DFT results

tungsten (Pm-3n), vacancy-trapped iodine, lowest in energy of the symmetry-distinct W sites, I–W coordination number 14
functional: DFT (r2SCAN)
vibrational energy ħω of I in the fixed host (lowest of three modes): 11 meV
vibrational energy ħω of I in the fixed host (middle of three modes): 11 meV
vibrational energy ħω of I in the fixed host (highest of three modes): 29 meV

molybdenum (Im-3m), vacancy-trapped iodine, iodine with 14 Mo in its first coordination shell
functional: DFT (r2SCAN)
vibrational energy ħω of I in the fixed host (lowest of three modes): 18 meV
vibrational energy ħω of I in the fixed host (middle of three modes): 18 meV
vibrational energy ħω of I in the fixed host (highest of three modes): 18 meV